Computed values

Mo2 Se7 Te1 W2 (P3m1, trigonal) by rev-vdW-DF2 => hole effective mass (harmonic mean over directions) 1.460 mₑ
AgO4I (I-42m), +0.8% biaxial strain in the (001) plane by PBE+D3 => strain energy per atom 0.562 meV per atom, direction-averaged in-plane stress σip (positive for tension) 0.664 GPa
Ge1 In2 O7 Si1 (Cm, monoclinic), +2.4% biaxial strain in the (010) plane, other dimensions held by PBE => me* 0.27 mₑ
Si1 Sn1 (Imm2, orthorhombic), -1.2% biaxial strain in the (001) plane by PBEsol => strain energy per atom 2.692 meV per atom, direction-averaged in-plane stress σip (positive for tension) -1.221 GPa